PBEsol run on SrPdNiSb2(100) surface [P4/nmm, no. 129], 6.8 Å slab finished: density of states within about 0.2 eV of the Fermi level = 0.783 states/eV per atom
PBEsol+DMFT run on Co2Sn3 [P63/mmc] finished: largest lasting moment of a d shell in the paramagnet = 0.196 μB, largest instantaneous moment of a d shell = 1.376 μB, mass enhancement of the quasiparticles = 1.433
PBEsol run on dicobalt boride(100) surface [I4/mcm, no. 140], 4.9 Å slab finished: density of states within about 0.2 eV of the Fermi level = 1.386 states/eV per atom, spin polarisation near the Fermi level = -58.23 %, largest spin moment on one atom = 1.256 μB
HSE06 run on TaCrAlC [P-6m2, no. 187] (remark: doubtful: it includes the strain energy of another functional's geometry) finished: formation energy = -0.28 eV/atom
HSE06 run on Ba2SiSe3S [P21, no. 4] finished: energy of mixing from Ba2SiSe4 and Ba2SiS4 in the P21/m structure = -4.845 meV/atom
PBEsol run on TaRuSi [Pnma] finished: volume = 14.4 Å³/atom
BLYP run on Hf2WTiO8 [Imm2, no. 44] finished: density of states within about 0.4 eV of the Fermi level = 0.368 states/eV per atom, spin polarisation near the Fermi level = 51.94 %, largest spin moment on one atom = 1.214 μB
LDA+U run on Ba2Zn2O2SeTe [P3m1, no. 156] finished: hole mass (harmonic mean over directions) = 0.340 m_e
HSE06 run on Hf15B3C2N10 [Cm, no. 8], two solute atoms far from each other (remark: doubtful: it includes the strain energy of another functional's geometry) finished: interaction energy of the pair (negative for attraction) = 0.034 eV
HSE06 run on TiCoPtAl [I-4m2, no. 119] finished: shear modulus (Hill average) = 107.1 GPa, Young's modulus (Hill average) = 274.3 GPa, Poisson's ratio (Hill average) = 0.280, longitudinal speed of sound in a polycrystal = 5.885 km/s, transverse speed of sound in a polycrystal = 3.251 km/s, elastic Debye temperature = 453.3 K
PBEsol+DMFT run on CrFe2AlB4 [Pmmm, no. 47], Al-site Zn, 1 of 4 replaced finished: largest lasting moment of a d shell in the paramagnet = 0.779 μB, largest instantaneous moment of a d shell = 1.874 μB
PBEsol run on Ba2AgAuSb2 [P-6m2, no. 187], neutral Ag-on-Ba antisite defect, 24-atom cell, chemical potentials of the pure elements finished: formation energy = 3.79 eV
r²SCAN+SOC run on ScPt2Si2 [P4/nmm], Zr substituting for Sc, 1 in 8 finished: density of states within about 0.4 eV of the Fermi level = 0.402 states/eV per atom
PBEsol run on CsCl-type SmRh finished: density of states within about 0.4 eV of the Fermi level = 4.310 states/eV per atom, spin polarisation near the Fermi level = 87.93 %, largest spin moment on one atom = 5.433 μB
r²SCAN run on Sr2NiCuP2(11-20) surface [P-6m2, no. 187], 5.9 Å slab finished: mean distance to the nearest neighbour = 2.464 Å, distance between the film's outermost nuclei = 4.222 Å, shortest distance between two atoms = 2.154 Å
optB86b-vdW run on Zn10STe9 [P1, no. 1], neutral Te monovacancy (site 5 of 9), 40-atom cell, chemical potentials of the pure elements (remark: doubtful: it includes the strain energy of another functional's geometry) finished: formation energy = 2.80 eV
optPBE-vdW run on Ni6Cu3Sn2Sb(10-10) surface [P-3m1, no. 164], 7.2 Å slab finished: work function = 4.77 eV
r²SCAN run on MgTi2C [R-3m], N substituting for C, 1 in 7 finished: lattice constant a = 3.082 Å, lattice constant c = 22.22 Å, mean distance from the doped site to its 6 nearest neighbours = 2.088 Å, change in volume per atom = -0.765 %
r²SCAN run on Ga6P3As2Sb [Pmm2, no. 25], neutral P monovacancy (site 3 of 3), supercell of 24 atoms finished: computed gap between filled and empty levels = 0.000 eV
HSE06 run on MgLaZn2In [I-4m2], neutral Mg-on-Zn antisite, 25-atom cell, from the pure elements (remark: doubtful: it includes the strain energy of another functional's geometry) finished: formation energy = 0.72 eV
PBEsol run on CaAu7 [Fm-3m, no. 225], neutral Au monovacancy (next to 12 Au), supercell of 32 atoms finished: density of states within about 0.4 eV of the Fermi level = 0.339 states/eV per atom
LDA run on Mg3YSc3 [P63/m], (0001) surface, 13.1 Å film finished: work function = 3.82 eV
LDA run on NiHfAs2, (001) surface slab, approximately 13 Å thick, indexed in the ordered unit cell, with Sb on the outermost As sites finished: work function = 4.54 eV
r²SCAN run on BaCoSe2O8 [R-3, no. 148], O-site S (4-fold site), 1 of 24 replaced finished: substitution energy = 2.56 eV
rMS-RPBEl run on SnNb2MoS8 [P3m1, no. 156], neutral S monovacancy (site 1 of 8), supercell of 36 atoms (remark: doubtful: the cells may be in different spin or electronic states, so their differences needn't come from the stated change) finished: density of states within about 0.4 eV of the Fermi level = 0.310 states/eV per atom, net spin moment of the cell = 0.012 μB, largest spin moment on one atom = 0.003 μB
PBEsol run on Ni5Al [P-62m, no. 189] finished: bulk modulus = 212 GPa
Hartree-Fock run on ZrV2O7 [Pa-3], Ta substituting for V, 1 in 8 finished: computed widest gap near the Fermi level = 13.06 eV, computed gap between filled and empty levels = 13.06 eV [experiment: undoped ZrV2O7 (Pa-3): optical gap = 2.05 eV (ceramic, 298 K, UV-vis absorption)]
SevenNet-l3i5 (machine-learned potential) run on Hf3Zr5C4S2O2 [Pm] finished: volume = 14.1 Å³/atom
HSE06 run on AuAlS2 [C2/c, no. 15], Al-site Hg, 8.33% Hg substitution finished: computed widest gap near the Fermi level = 1.365 eV, computed gap between filled and empty levels = 0.000 eV
HSE06 run on MgNi3 [P-4m2, no. 115] finished: elastic constant C33 = 211.2 GPa, elastic constant C44 = 76.99 GPa, Poisson's ratio (Hill average) = 0.300
HSE06 run on Sr2NiPt3Ge4 [P-4m2, no. 115] finished: volume = 19.2 Å³/atom
SevenNet-l3i5 (machine-learned potential) run on Ca3Gd4O9 [R3, no. 146], Ca-site Bi (site 3 of 3), 1 of 6 replaced finished: substitution energy = 4.53 eV